Simulation summary

MgHg5S2Te4 in P3m1 by GGA-PBEsol (remark: without LO-TO splitting) → maximum zone-center phonon frequency (no LO-TO splitting) 270 cm^-1
beta-elemental tin in I4₁/amd, no. 141, uniaxially strained by -3% along [110] by HISS+SOC → average DOS within approximately ±0.2 eV of the Fermi level 0.396 states/eV per atom, Fermi-surface average of vF 14.44 10⁵ m/s
tetragonal CoTa₄Si in I422, no. 97, uniaxial strain ∥ [110]: +1.6%, transverse dimensions constant by SG4 → average DOS within approximately ±0.2 eV of the Fermi level 0.914 states/eV per atom, E_strained − E_unstrained 4.744 meV/atom, uniaxial stress (+ tensile, − compressive) 6.065 GPa
cubic NiNbGe in F-43m, no. 216 by GGA-PBEsol → average DOS within approximately ±0.2 eV of the Fermi level 0.984 states/eV per atom, Fermi-surface average of vF 2.946 10⁵ m/s, GH 72.49 GPa, VRH Young's modulus 191.8 GPa, stiffness matrix element C11 270.6 GPa, stiffness matrix element C12 135.7 GPa